Simulation summary

## Li4NiRuO6 (C2)
r²SCAN+U results
E(VB) − E(VB−1) in the spin channel of the valence-band maximum: 0.09 eV

## Co2CaO4 (I41/a)
r²SCAN+U results
E(VB) − E(VB−1) in the spin channel of the valence-band maximum: 0.08 eV

## PuTh2Sr3As6 (C2/m)
r²SCAN+rVV10 results
E(VB) − E(VB−1) in the spin channel of the valence-band maximum: 0.08 eV

## CrRbTeO6 (P312)
r2SCAN meta-GGA results
E(VB) − E(VB−1) in the spin channel of the valence-band maximum: 0.83 eV